Simulation summary

Compound  System  Functional  Remark  Minimum principal value of the onsite force-constant tensor Φ_ii of the oxygen atom [eV/Å²]  Middle eigenvalue of the on-site force-constant matrix of O [eV/Å²]  Maximum principal value of the onsite force-constant tensor Φ_ii of the oxygen atom [eV/Å²]
cubic diamond (C)  O_C, neutral, 2 unpaired electrons  HSE06 hybrid DFT  from a small supercell, whose images affect the defect strongly  16.7  33.9  45.1